Calculated properties

MgZnO2 [P3m1] by DD-r2SCANH with spin-orbit coupling → calculated E$_{g}$ 4.96 eV [lab value: Mg0.5Zn0.5O (alloy): band gap 4.5 eV (film, metastable solid solution)]
Li$_{3}$W$_{4}$O$_{4}$(PO$_{4}$)$_{5}$ [No. 9], neutral vacancy on the O sublattice by r2SCAN+U → change in total cell magnetization due to one vacancy 2 Bohr magnetons
BaSbF$_{5}$ [No. 57] by r2SCAN+rVV10 → heat of formation -3.31 eV/atom
RbBa7W8O32 [P1] by B3LYP → calculated E$_{g}$ 1.74 eV
Ge$_{3}$As$_{2}$Te$_{6}$ [No. 166] by the study of doping limits (r2SCAN+rVV10, against HSE06's band edges) → n-type Fermi-level pinning position below the conduction band edge 0.66 eV, Fermi-level limit for hole doping, measured upward from the top of the valence band -0.11 eV
Lu2NiIn2Sn4 [Cmmm] by PBEsol → volume 22.6 Å³/atom
SrBi$_{2}$Se$_{4}$ [No. 166] by r2SCAN+rVV10 → B$_{0}$ 36 GPa
Ruddlesden-Popper Sr$_{3}$Fe$_{2}$O$_{6}$ by r2SCAN+rVV10, for its lowest face → γ$_{s}$ 0.89 J m⁻², ionization potential of the surface 3.70 eV